Calculated properties

When SnCuCo2 (space group P4/mmm) is calculated with PBEsol, the length of lattice vector a is 3.784 angstrom, the c-axis lattice parameter is 3.532 angstrom, the D_calc is 9.852 g/cm3, the avg. NN distance r_NN is 2.588 angstrom and the mean Co–neighbor distance (12 nearest neighbors) is 2.618 angstrom. When Au5Ge (space group P-1) is calculated with LDA, the density of states within about 0.4 eV of the Fermi energy is 0.337 states/eV per atom.